First-principles data

transition-state theory on ωB97M-V//r²SCAN+rVV10 predicts that the reaction O-H* + Mo(cht)(CO)3 → O-Mo(CO)3(cht·H)* (Mo(cht)(CO)3 = tricarbonyl(cycloheptatriene)molybdenum) on amorphous TiO2 surface bearing 4.1 OH groups per nm² (1.46 nm² supercell, gas pressure 10 Pa) (remark: r2SCAN+rVV10 missed its lab check on sticking probabilities; one patch of a glass that a learned potential made) has an Arrhenius activation energy of the surface reaction starting from the adsorbed state at 250 °C of 1.00 eV, a log10 k_fwd (k_fwd in s⁻¹, adsorbed reactant) at 250 °C of 2.2, a common logarithm of the rate coefficient for the reverse process (per second) at 250 °C of 3.8 and a log10 of the one-way (forward) rate per site in s⁻¹ at 250 °C, with no reverse reaction of -2.6.
LAK + Boltzmann transport predicts that pristine, atomically flat Rh(210) surface of fcc Rh ((1×1) surface cell) (remark: the same calculation in r2SCAN missed its lab check) has a degree of diffuse electron scattering, 1 - p (0 when purely specular) of 0.902, a surface-scattering contribution to the resistivity–thickness product per surface, thick-film limit, averaged over current directions of 5.64 μΩ cm nm, a surface-scattering contribution to the resistivity–thickness product per surface, thick-film limit, current along [001] of 6.08 μΩ cm nm, a surface-scattering contribution to the resistivity–thickness product per surface, thick-film limit, current along [1-20] of 5.19 μΩ cm nm, a diffuse fraction (1 − p) for the unrelaxed atomic positions, 0 for mirror-like reflection of 0.897 and a Δρ·d per surface, thick-film limit, p = 0 of 6.25 μΩ cm nm.
scalar-relativistic r²SCAN gives a pair of neutral Cl and Se atoms in vacuum (lowest electronic state found, relative to the separated-atom limit) (remark: not checked against measurements) an interatomic potential energy U(r) at r = 1.1 Å of 67.43 eV, an interatomic potential energy U(r) at r = 1.2 Å of 42.48 eV, an interatomic potential energy U(r) at r = 1.3 Å of 25.79 eV, an interatomic potential energy U(r) at r = 1.4 Å of 14.83 eV, an interatomic potential energy U(r) at r = 1.5 Å of 7.748 eV and an interatomic potential energy U(r) at r = 1.6 Å of 3.233 eV.
LDA on r²SCAN+rVV10 geometries gives the 180° domain wall on (21-30) in wurtzite Al0.870B0.130N (an IDB* with a kink every 2½ cells, whose step moves those kinks, one random arrangement of 216 sites) (remark: not checked against measurements) a domain wall energy density of 325 mJ/m².
scalar-relativistic ωB97M-V gives a pair of neutral Sb and Ir atoms in vacuum (lowest-energy electronic solution found, head-on encounter, energy as ECM) (remark: not checked against measurements; lacks spin-orbit coupling, which matters here) a classical turning point at 1 eV of 1.913 Å, a classical turning point at 3 eV of 1.848 Å, a classical turning point at 10 eV of 1.706 Å, a classical turning point at 30 eV of 1.517 Å, a classical turning point at 100 eV of 1.260 Å and a classical turning point at 300 eV of 1.009 Å.
HSE06 (partly with r²SCAN force constants) + T-matrix and Boltzmann transport gives Cu on Ga's site in β-Ga2O3 (C2/m) (octahedral Ga site, neutral, 2 unpaired electrons, 1e20 defects/cm³) (remark: the same calculation in r2SCAN missed its lab check; leaves out scattering by the defect's spin or reorientation) a mean phonon-defect scattering rate at 1.5 THz (mass perturbation only) of 0.0033 ns⁻¹, a mean phonon-defect scattering rate at 2 THz (mass perturbation only) of 0.013 ns⁻¹, a mean phonon-defect scattering rate at 3 THz (mass perturbation only) of 0.071 ns⁻¹, a mean phonon-defect scattering rate at 4 THz (mass perturbation only) of 0.66 ns⁻¹ and a mean phonon-defect scattering rate at 6 THz (mass perturbation only) of 0.89 ns⁻¹.
GGA-PBEsol predicts that the 180° wall between polar domains on the (21-30) plane of wurtzite BN (IDB* wall with one kink per 2.5 unit cells, moving by kink propagation) (remark: not checked against measurements) has a domain wall energy density of 928.2 mJ/m², a domain-wall motion barrier per unit wall area of 618.1 mJ/m² and a ΔP (across the wall) of 426.7 μC cm⁻².
r²SCAN + SOC predicts that Mo2Ni6P3 (Pmmn) (relaxed using the r2SCAN functional, a the shortest axis and b the longest) has a product of bulk resistivity and electron mean free path for current along a, with constant mean free path of 17.3 ×10⁻¹⁶ Ω m², a resistivity–mean free path product for transport along b, constant-λ approximation of 31.4 ×10⁻¹⁶ Ω m², a ρ₀λ product along c (constant mean free path approximation) of 24.1 ×10⁻¹⁶ Ω m² and a ρ0λ from the directionally averaged conductivity in the constant-mean-free-path approximation of 22.9 ×10⁻¹⁶ Ω m².
rev-vdW-DF2 on r²SCAN+rVV10 geometries gives the reaction Si-C + H2O → Si-OH + H-C of one molecule with one Si-C bond in hydrogenated amorphous silicon carbonitride (SiCN:H) with 39% H (modelled as Si36N22C28H54) (at one 1.92 Å bond picked for a low transition state, with the attacked Si bonded to 2 N and 2 C, and the leaving C to 1 H and 3 Si at angles of 93°, 102° and 146° to the bond) (remark: not checked against measurements; the glass is a bond-switching model) a reactant complex energy with respect to the isolated molecule and the empty glass of -0.40 eV.
r²SCAN predicts that a freestanding 0.64-nm-thick (001)-oriented thin film of Si2Ti (Fddd) (a < b < c, 3 atomic layers thick, ordered N adlayer on the top surface at 5.1 atoms/nm²) has a N height above the topmost atom of the film of 0.77 Å and a shortest N–Si adsorbate–substrate distance of 1.74 Å.
PBEsol ΔSCF on r²SCAN+rVV10 geometries predicts that a C atom (bonded to 2 H, O and C; one of 2 alike) of intact adsorbed ethylene glycol on uncovered (111) face of copper (adsorbed at an areal density of 1.14/nm²) has a C 1s binding energy (referenced to the Fermi level, calibrated to one measured line) of 286.04 eV.
PW6B95-D3(BJ)//ωB97X-D3(BJ) gives gaseous Ni(SiH2Cl)Cl (remark: a species has a lower, rearranged form) a relative energy of the triplet state (singlet taken as zero) of 23.4 kJ/mol.
rev-vdW-DF2 gives the reaction Co(CH3CH(CH3)NCHCNCH(CH3)CH3)(iPr-dad)* → Co(iPr-dad)* + CH3CH(CH3)NCHCNCH(CH3)CH3* on Si-terminated CoSi2(111) (iPr-dad: 1,4-diisopropyl-1,4-diazabutadiene) (remark: this method puts whole depositions too far uphill; close to its periodic image, so may depend on the cell's size) a reaction energy E_rxn, non-interacting separate adsorbates of -0.86 eV.
PBE0-D3(BJ) gives the gas-phase reaction Zr(iPr)(OMe)3 → ZrH(OMe)3 + propene a modulus of the imaginary harmonic frequency of the transition structure of 382 cm⁻¹, a C-H distance of the breaking bond at the TS of 1.759 Å, a Zr-C distance of the breaking bond at the TS of 2.534 Å and a Zr-H distance of the forming bond at the TS of 1.915 Å.
PBEsol at r²SCAN's lattice predicts that boron at an interstitial site in zinc blende Si0.5Ge0.5 (an ordered alloy, charge -1, Cs symmetry, local vibrational mode: the highest of 5 found about its light atoms) (remark: the defect has a further local mode, which wasn't calculated; may depend on the cell's size and k-points) has a mode frequency (harmonic) of 645 cm⁻¹.
DD-PBE0 on HSE06 geometries gives a copper atom occupying a zirconium lattice site in monoclinic O2Zr (charge +2, spin 3/2, about C1 symmetry, nucleus: O with 3 Zr at 2.19 to 2.27 Å, 6.23 Å from the atom with the most spin) (remark: a lower, rearranged state exists; the ground state is unsure) an isotropic hyperfine interaction with the oxygen-17 nucleus of -13.9 MHz, a uniaxial hyperfine constant b of the oxygen-17 nucleus (A∥ = a + 2b) of -39.3 MHz, an eQV_zz/h at the ¹⁷O nucleus of -13.7 MHz and a spin-up minus spin-down electron count in the atom's Voronoi cell of 0.785 electrons.